optB86b-vdW predicts that substitutional Si on the Sb site (Si_Sb) in AsHgSb [No. 156] (on 1 of 9 sublattice sites) (remark: doubtful: it includes the strain energy of another functional's geometry) has a substitutional energy of 0.37 eV.

DFT (r2SCAN) predicts that a neutral La interstitial in LaNiGe [P4/nmm] (24-atom cell) has a displacement d_max of the most displaced host atom of 0.322 Å.